{"compound": "InGaB2As3Sb", "space_group": "Cm", "method": "PBEsol", "remark": "without LO-TO splitting", "ω_max(Γ) [cm-1]": 600}